Crystal, Space group, Case, Theory, Result
AuAgIn, I4mm, -, OFR2, density of states within about 0.4 eV of the Fermi level 0.280 states/eV per atom
CaGe2P2, C2/m, -, LAK, density of states within about 0.4 eV of the Fermi level 0.089 states/eV per atom
Pt3In7, Im-3m, "bismuth atom occupying an indium lattice site (Bi_In) (4-fold site), 1 in 28", r²SCAN, density of states within about 0.4 eV of the Fermi level 0.237 states/eV per atom
Si4C3Ge, Pmn2_1, "neutral germanium vacancy (V_Ge), 32-atom cell", r2SCAN+SOC, density of states within about 0.4 eV of the Fermi level 0.106 states/eV per atom
AlB3PAs3, Pm, "neutral antisite phosphorus on the aluminum sublattice (P_Al), 32-atom cell", GGA-PBEsol, density of states within about 0.4 eV of the Fermi level 0.121 states/eV per atom
Nb3W4Mo, P4/mmm, "neutral W-on-Nb antisite (site 1 of 2), 32-atom cell", GGA-PBEsol, density of states within about 0.4 eV of the Fermi level 0.479 states/eV per atom
TaNbInC, P-6m2, "neutral tantalum self-interstitial (Ta_i), 32-atom cell", r2SCAN+SOC, density of states within about 0.4 eV of the Fermi level 0.397 states/eV per atom
HfZr2CoNi2Al3, Amm2, -, HISS, density of states within about 0.4 eV of the Fermi level 0.411 states/eV per atom; energy of mixing from Zr3CoNi2Al3 and Hf3CoNi2Al3 in the P-62m structure 0.188 meV/atom